Calculated properties

| compound | case | method | remark | ΔE_B(In 1s, initial state) with respect to the pristine-film In average [eV] | defect-induced initial-state shift in the In 1s binding energy of the same atom [eV] |
|---|---|---|---|---|---|
| a-InGaZnO4 (low density, 5.24 g/cc) | In atom (with a share of the trapped electrons; neighbours O at 2.12, 2.29 and 2.41 Å; nearest metal Ga at 3.07 Å; 4.04 Å from the defect) at interstitial H (charge -1; as a hydroxyl; nearest metals Ga at 2.4 Å, Zn at 2.5 Å, Ga at 3.1 Å, Ga at 3.6 Å and Zn at 3.6 Å) | r2SCAN meta-GGA | not checked against measurements; a learned potential made the glass; it may ionize in a larger cell; metals trap two of the electrons, and in HSE06 such forms are almost never as stable as charge +1; includes a lasting rearrangement of the glass; without the cell's charged background, about 0.2 eV higher per unit of positive charge; with the core hole its sign may differ | 0.04 | 0.08 |
| amorphous indium gallium zinc oxide with an atomic ratio of In:Ga:Zn = 5:1:3 | In atom (bonded to 6 O; 3.72 Å from the defect) at interstitial H (charge -1; as H on metal; nearest metals In at 1.9 Å, In at 1.9 Å, In at 2.5 Å, In at 2.8 Å and Zn at 3.3 Å) | r2SCAN meta-GGA | not checked against measurements; a learned potential made the glass; usually not the lowest form at this charge; without the cell's charged background, about 0.2 eV higher per unit of positive charge; with the core hole its sign may differ | 0.04 | -0.17 |
| amorphous In-Zn-O with In:Zn = 1:3 | In atom (with a share of the trapped electrons; neighbours O at 2.12, 2.15 and 2.16 Å; nearest metal Zn at 3.12 Å; 3.01 Å from the defect) at interstitial H (charge -1; as a hydroxyl; nearest metals Zn at 2.6 Å, In at 2.7 Å, In at 2.8 Å, Zn at 2.9 Å and Zn at 2.9 Å) | r2SCAN meta-GGA | not checked against measurements; a learned potential made the glass; it may ionize in a larger cell; metals trap two of the electrons, and in HSE06 such forms are almost never as stable as charge +1; without the cell's charged background, about 0.2 eV higher per unit of positive charge; with the core hole its sign may differ | 0.64 | 0.38 |
| amorphous indium gallium zinc oxide with an atomic ratio of In:Ga:Zn = 2:1:1 | In atom (bonded to 6 O; 2.87 Å from the defect) at interstitial H (charge +1; as a hydroxyl; nearest metals In at 2.6 Å, Ga at 2.6 Å, In at 2.7 Å, Ga at 2.8 Å and In at 2.8 Å) | r2SCAN meta-GGA | not checked against measurements; a learned potential made the glass; without the cell's charged background, about 0.2 eV higher per unit of positive charge; with the core hole its sign may differ | 0.21 | 0.29 |
| amorphous indium gallium zinc oxide with an atomic ratio of In:Ga:Zn = 1:1:2 | In atom (neighbours O at 2.10, 2.13, 2.14, 2.20 and 2.31 Å; nearest metal Ga at 3.01 Å; 2.21 Å from the defect) at an O vacancy (charge +2; the missing O was bonded to 1 In and 2 Ga; nearest metals In at 2.2 Å, Ga at 3.0 Å, Ga at 3.0 Å, Zn at 3.1 Å and Ga at 3.4 Å) | r2SCAN meta-GGA | not checked against measurements; a learned potential made the glass; without the cell's charged background, about 0.2 eV higher per unit of positive charge; with the core hole its sign may differ | 0.50 | 0.72 |
| amorphous In-Ga-O with In:Ga = 3:1 | In atom (bonded to 6 O; 3.83 Å from the defect) at an O vacancy (charge 0; the missing O was bonded to 4 In; nearest metals In at 1.8 Å, In at 2.2 Å, In at 2.3 Å, In at 2.4 Å and Ga at 3.6 Å) | r2SCAN meta-GGA | not checked against measurements; a learned potential made the glass; with the core hole its sign may differ | -0.23 | 0.36 |
| amorphous In2O3 | In atom (bonded to 6 O; 3.98 Å from the defect) at an O vacancy (charge 0; the missing O was bonded to 3 In; nearest metals In at 1.9 Å, In at 2.4 Å, In at 3.1 Å, In at 3.7 Å and In at 3.8 Å) | r2SCAN meta-GGA | not checked against measurements; a learned potential made the glass; the structure isn't a minimum in HSE06; it may ionize in a larger cell; includes a lasting rearrangement of the glass; with the core hole its sign may differ | 0.07 | -0.04 |
| amorphous indium gallium zinc oxide with an atomic ratio of In:Ga:Zn = 3:1:2 | In atom (bonded to 6 O; 3.94 Å from the defect) at interstitial H (charge -1; as a hydroxyl; nearest metals Zn at 2.3 Å, Ga at 2.4 Å, Zn at 2.7 Å, In at 2.8 Å and Ga at 2.8 Å) | r2SCAN meta-GGA | not checked against measurements; a learned potential made the glass; it may ionize in a larger cell; metals trap two of the electrons, and in HSE06 such forms are almost never as stable as charge +1; includes a lasting rearrangement of the glass; without the cell's charged background, about 0.2 eV higher per unit of positive charge; with the core hole its sign may differ | 0.87 | 0.00 |